First-principles data

1. trigonal Co6Mn [P-3m1]: PBEsol density of states within about 0.4 eV of the Fermi energy 1.205 states/eV per atom, spin polarization around the Fermi energy -15.37 %, maximum local spin moment 1.558 μ_B
2. orthorhombic B4N3As [Imm2], at the lattice parameters of B4N3P: PBE+D3(BJ) ⟨dNN⟩ 1.507 Å, ⟨d⟩ from the As site to its 3 NNs 1.743 Å